Computed values

When Al5PAs2Sb2 in Imm2 is calculated with DFT (PBEsol), the bulk modulus is 66 GPa.
We ran DFT (PBEsol) on BaRaSe2 in Pmmn (2 + 2 superlattice) and found that its bulk modulus is 39 GPa.